DFT results

Within MACE-MPA-0 (machine-learned potential), TiMoVCrC$_2$ [P4mm] is found to have a heat of formation of -0.37 eV/atom.
Within r²SCAN, Ti$_2$AlC [R$\bar{3}$m] (biaxial ε$_∥$ = -0.5%, (11$\bar{2}$0) plane) is found to have a computed bandgap of 0.00 eV. Measurements on unstrained Ti2AlC (MAX phase) find a band gap of 0 eV (metallic, no gap).
LaY$_3$Pd$_4$O$_{10}$ [Pm] (biaxial ε$_∥$ = -1.2%, (001) plane) was studied in r²SCAN (remark: without LO-TO splitting), where its highest-frequency Γ mode without LO–TO splitting equals 625 1/cm.
Within r2SCAN+D3(BJ), MgCd$_2$Zn$_2$S$_5$ [R3m] is found to have a computed min. direct gap of 2.127 eV.
TaNi [P4/nmm] (-0.75% biaxial strain in the (001) plane) was studied in PET-MAD-S 1.6 (machine-learned potential), where its lowest zone-center optical phonon frequency (negative if imaginary) equals 135.6 1/cm.
Within HSE12+SOC, TaZrTi$_2$N$_4$ [Pmm2] is found to have a density of states within about 0.2 eV of the Fermi energy of 0.316 states/eV per atom.
Within AM05, SrCuPb [I4$_1$md] (in the unit cell of SrCuGe) is found to have a density of states within about 0.2 eV of the Fermi energy of 0.451 states/eV per atom.
Within PBEsol, Hf$_3$TiP$_4$ [P3m1] (external pressure of 5 GPa) is found to have a density of states within about 0.2 eV of the Fermi energy of 0.259 states/eV per atom.
SrAgO$_2$ [P4/mmm] was studied in HISS (remark: without LO-TO splitting), where its highest-frequency Γ mode without LO–TO splitting equals 576 1/cm.
Within SCAN, SrPbSn$_2$O$_6$ [Imm2] (remark: doubtful: it includes the strain energy of another functional's geometry) is found to have a heat of formation of -2.09 eV/atom.
Within r²SCAN, WAl$_3$ [P4/mmm] is found to have a cell volume per atom of 15.5 A^3/atom.
AlGa$_3$S$_6$ [P1] was studied in PBEsol, where its cell volume per atom equals 21.3 A^3/atom.